[r²SCAN+rVV10] a shorted capacitor of tetragonal (P4mm) BaTiO3 (001) between SrO-ended SrRuO3(001) electrodes, 17 cation planes thick, ending in TiO2, cubic perovskite SrRuO3 strained to fit the film, abrupt single-domain model, with Zr in place of all the outermost cations at its top interface, polarized away from the top interface, planes counted from the interface that the polarization points away from (remark: not checked against measurements): mean Bader charge per cation in cation plane 1 = 2.62 e, mean Bader charge per cation in cation plane 2 = 1.54 e, mean Bader charge per cation in cation plane 3 = 2.31 e, mean Bader charge per cation in cation plane 4 = 1.56 e, mean Bader charge per cation in cation plane 5 = 2.30 e, mean Bader charge per cation in cation plane 6 = 1.56 e
[r²SCAN] amorphous phase of In-Ga-Zn-O with 3:1:1 cation stoichiometry, In atom (with a share of the trapped electrons; neighbours O at 2.06, 2.07, 2.18 and 2.18 Å; nearest metal In at 2.72 Å; 2.48 Å from the defect) at interstitial H (charge -1; as a hydroxyl; nearest metals Ga at 2.3 Å, In at 2.5 Å, In at 2.5 Å, In at 2.8 Å and Ga at 2.9 Å) (remark: a learned potential made the glass; it may ionize in a larger cell; metals trap two of the electrons, and in HSE06 such forms are almost never as stable as charge +1; includes a lasting rearrangement of the glass): increase in s-electron count within the atomic sphere relative to the same atom without the defect = 0.06
[r²SCAN + Landauer transport] asymmetric 43.2° grain boundary (5 -8 4)/(-10 -2 1) (Σ35) in fcc Cu (remark: this method missed its lab check; a form of nearly equal energy has another resistance): ASR (area-specific resistance) = 0.179 fΩ m², mean reflection coefficient for electrons arriving from the (5 -8 4) grain = 16.7 %, mean reflection coefficient for electrons arriving from the (-10 -2 1) grain = 16.9 %, Landauer–Büttiker conductance per unit area = 0.9392 ×10¹⁵ S/m²
[CCSD(T)//ωB97X-D3(BJ)] the gas-phase ion-pair formation e⁻ + CH3CO → CH2=C=O⁺ + H⁻ + e⁻, parent molecule: acetyl radical (remark: not checked against measurements): thermodynamic threshold energy at 0 K = 10.64 eV
[r²SCAN on PBEsol geometries] hexagonal IrAl3 (space group P63/mmc), randomly distributed Ir vacancies, 6.2 per 100 lattice sites, or 25% of the Ir sites (remark: the perfect host distorts too; many defects may have changed form on relaxing): density of states at the Fermi level = 0.21 states/(eV atom)
[harmonic transition-state theory on r²SCAN+rVV10//rev-vdW-DF2] ring-opening step cyclo[CCCCHCH]* -> CCHCHCC* on the Ru(10-15) surface (remark: the same calculation in rev-vdW-DF2 missed its lab check on barriers): lg(k_fwd/s⁻¹) at 200 °C = 11.3, lg(k_fwd/s⁻¹) at 300 °C = 11.7, lg(k_fwd/s⁻¹) at 400 °C = 11.9, log10 kr (s⁻¹) for the reverse reaction at 300 °C = 0.5
[transition-state theory with Eckart tunneling on PBE0-D3(BJ)//ωB97X-D3(BJ)] homogeneous gas reaction in which SiHCl3 and Al(C2H5)3 swap ligands to yield SiCl3CH2CH3 and AlH(C2H5)2 (remark: not checked against measurements): log10 k_HPL at 100 °C (k in cm³/molecule/s) = -24.8, log10 k_HPL at 200 °C (k in cm³/molecule/s) = -23.0, log10 k_HPL at 300 °C (k in cm³/molecule/s) = -21.8, log10 k_HPL at 400 °C (k in cm³/molecule/s) = -20.9
[LDA] vacancy-compensated Ba-doped Pca2₁ Hf0.5Zr0.5O2, Ba on 9.38% of cation sites and vacancies on 4.69% of O sites, stress-free, one quasi-random Zr15Hf14Ba3O61 cell (remark: not checked against measurements; a more distorted form of the stress-free polar phase is lower): unit-cell parameter a = 5.238 angstrom, unit-cell dimension along the b axis = 5.026 angstrom, unit-cell dimension along the c axis = 5.124 angstrom
[ωB97M-V//r²SCAN+rVV10] fluorinated β-Ga2O3(010), with 11.6 F per nm², reaction Ga* + 3 F* + H2O(g) → Ga vacancy + GaF2(OH)(g) + HF(g) at a top Ga atom (originally bonded to 3 F and 2 O), 1.37 nm² cell (remark: r2SCAN+rVV10 missed its lab check on which materials etch; the surface is metastable, as it has a lower form): net reaction energy per atom removed = 5.07 eV
[ωB97M-V//r²SCAN+rVV10] HF on the clean rutile SnO2(110) surface, coverage 0.78 per nm², reacted: split into F (on Sn) and H (on O), 1 F-H bond opened (remark: not checked against measurements; depends on the slab's thickness): reactive chemisorption energy, gas-phase reference (negative = exothermic) = -2.31 eV
[r²SCAN+rVV10] a-InGaZnO4, reaction Ga-O + H2 → Ga-H + H-O of one molecule with one Ga-O bond, at one 1.86 Å bond picked as typical, with the attacked Ga bonded to 4 O, and the leaving O to 2 Ga, 1 Zn and 1 In at angles of 83°, 98° and 116° to the bond, in the product (remark: a learned potential made the glass; other bonds change too; reducing the cations instead may be far more favourable; the attacked bond doesn't fully break): Ga–O distance (attacked atom to leaving atom) = 1.96 angstrom, interatomic distance from the attacked Ga center to the attacking H of the reacting molecule = 1.54 angstrom, distance between the molecule's attacking and transferred hydrogen atoms = 3.31 angstrom, r(leaving O···transferred H) = 1.02 angstrom
[rev-vdW-DF2//r²SCAN+rVV10] AlN(10-10) slab, initially bare, with H surface coverage of 8.6 atoms per square nanometre, removal of one surface atom as NH3(g), 0.93 nm² cell (remark: not checked against measurements; an upper bound): energy of removal at the most favourable site found, using surface ligands where any are needed = 5.74 eV
[transition-state theory on ωB97M(2)//ωB97M-V] the gas-phase reaction B(iBu)3 → BH(iBu)2 + Me2C=CH2 (remark: not checked against measurements): log10(k∞/s⁻¹) at 200 °C = -0.2, log10(k∞/s⁻¹) at 300 °C = 2.2, log10(k∞/s⁻¹) at 400 °C = 3.8
[ωB97M-V/SMD//B3LYP-D4 with 12 explicit outer waters plus a DLPNO-CCSD(T) correction found without them] ligand-exchange equilibrium [Hf(OH)2(H2O)6]²⁺ + C2H4O2 ⇌ [Hf(C2H3O2)(OH)(H2O)4]²⁺ + 3 H2O in water, ligand, in any protonation state: acetate (remark: not checked against measurements, and ωB97M-V/SMD's mean absolute error on binding constants is 1.8 log units): log_10 K (25 °C) = 5.9
[transition-state theory on r²SCAN+rVV10] amorphous SiO_x network with stoichiometry x = 1.75 (represented by Si40O70), reaction Si-Si + H2O → Si-OH + H-Si of one molecule with one Si-Si bond, at one 2.32 Å bond picked for a low transition state and as typical, with the attacked Si bonded to 3 O and 1 Si, and the leaving Si to 3 O and 1 Si at angles of 103°, 111° and 119° to the bond (remark: not checked against measurements; the glass is a bond-switching model; other bonds change too; no tunnelling or back reaction): log₁₀(k0/s⁻¹) at 25 °C, with the zero-point term absorbed into the prefactor k0 = 13.5, log10 rate coefficient (s⁻¹, molecule already at the bond, 400 °C) = -3.0, log10(r/s⁻¹) for the per-bond rate r at 400 °C and an equilibrium gas pressure of 1 bar = -6.3, log₁₀(k0/s⁻¹) at 400 °C, with the zero-point term absorbed into the prefactor k0 = 12.3, log10 rate coefficient (s⁻¹, molecule already at the bond, 900 °C) = 3.2, log10(r/s⁻¹) for the per-bond rate r at 900 °C and an equilibrium gas pressure of 1 bar = -1.4
[transition-state theory on r²SCAN+rVV10] a-Ta2O5 with a surface OH coverage of 4.7 per nm², ethanol adsorbed, 1.27 nm² cell, gas at 10 Pa (remark: not checked against measurements; one patch of a glass that a learned potential made; the slab has a lower form): log10(θ) at adsorption-desorption equilibrium for the intact molecule, 250 °C, reactions ignored = -2.2